Simulation summary

Within r2SCAN shifted to the HSE06 gap, LiSr2US5 in Cmc21 is found to have a refractive index at 589 nm (along a) of 2.56, a refractive index at 589 nm (along b) of 2.66 and a refractive index at 589 nm (along c) of 2.37.